{"compound": "IrSnSe4", "space_group": "C2/m", "method": "vdW-DF3-opt2", "remark": "doubtful: it includes the strain energy of another functional's geometry", "formation energy [eV atom⁻¹]": -0.32}
{"compound": "Mg₃BN₃", "space_group": "P4/mmm, #123", "system": "+1.6% biaxial strain parallel to (001)", "method": "AM05", "computed direct band gap [eV]": 0.424}
{"compound": "NiAs-type MgTe", "space_group": "P6₃/mmc, #194", "method": "r2SCAN+D3(BJ)-ATM", "static relative permittivity": 17.4, "experimental value": "MgTe (β, wurtzite, P63mc): static permittivity 6.1"}
{"compound": "LiScAgAl", "space_group": "F4̄3m, #216", "method": "rev-vdW-DF2", "Hill-averaged shear modulus GH [GPa]": 46.30, "VRH-averaged elastic modulus E [GPa]": 115.3, "C11 [GPa]": 106.2, "C12 [GPa]": 60.02, "C44 [GPa]": 73.52, "Voigt-Reuss-Hill Poisson ratio ν_VRH": 0.245}
{"compound": "Ga3N2Sb", "space_group": "Cm", "method": "MGGAC", "DOS near EF (about ±0.4 eV) [states/eV per atom]": 0.155}
{"compound": "WRuIr₂", "space_group": "I4/mmm, #139", "method": "HSE06 hybrid DFT", "computed band gap [eV]": 0.00}
{"compound": "GeSi₅", "space_group": "Imm2, #44", "method": "HSE06 hybrid DFT", "computed direct band gap [eV]": 1.612}
{"compound": "SnGe", "space_group": "C2/m", "method": "DFT-LDA", "DOS near EF (about ±0.2 eV) [states/eV per atom]": 0.017}
{"compound": "AgNi₂Ga", "space_group": "P4/mmm, #123", "method": "HSEsol", "average volume per atom [Å³/atom]": 12.5}
{"compound": "SrCaZn2Cl8", "space_group": "I-4", "method": "r2SCAN meta-GGA", "remark": "without LO-TO splitting", "maximum zone-center phonon frequency (no LO-TO splitting) [cm⁻¹]": 290}
{"compound": "AgAu5Zn2", "space_group": "I4/mmm", "method": "PET-MAD-S 1.6 (machine-learned potential)", "B0 [GPa]": 108}
{"compound": "brookite (TiO₂)", "method": "rigid-ion Morse (force field)", "lowest optical phonon frequency at Γ (imaginary shown as negative) [cm⁻¹]": 149.1}
{"compound": "MgCdSnS₃", "space_group": "P3m1, #156", "method": "DFT-LDA", "average volume per atom [Å³/atom]": 19.8}
{"compound": "NiGaO₃", "space_group": "P6₃/mmc, #194", "system": "-1% biaxial strain parallel to (112̄0)", "method": "HSE06 hybrid DFT", "remark": "doubtful", "computed band gap [eV]": 1.02}
{"compound": "AgNi₇", "space_group": "P4/mmm, #123", "method": "DFT (PBEsol)", "net magnetic moment μ [μ_B/atom]": 0.52}
{"compound": "HgGaAlTe₄", "space_group": "I4̄, #82", "method": "r2SCAN+D3(BJ)", "average volume per atom [Å³/atom]": 32.1}